First-principles data

| Compound | Space group | Case | Method | Remark | Segregation energy to the dislocation for charge state +1, sign chosen so that positive means attraction [eV] |
|---|---|---|---|---|---|
| Si | No. 227 | Cu interstitial at the 30° Shockley partial dislocation, Burgers vector 1/6⟨112⟩, line along ⟨110⟩, glide plane (111), core structure: glide set, with its core atoms paired along the line, one defect per 15.4 Å of line | dielectric-dependent r2SCAN hybrid on r2SCAN geometries | the same calculation in r2SCAN missed its lab check | 0.41 |